Simulation summary

DFT (PBEsol) gives RhIn2 [Cmc21] (-3% uniaxial strain along [001]) (remark: without LO-TO splitting) a top zone-centre optical mode of 234 cm-1.

HSE06 hybrid DFT gives alpha-N3Na an atomic volume of 14.9 A^3/atom.

rev-vdW-DF2 predicts that Cu2InLaO4 [P-3m1] has an atomic volume of 16.2 A^3/atom.

HSE06 hybrid DFT predicts that Al3NPAs [P3m1] has a ΔE_f of -0.59 eV/atom.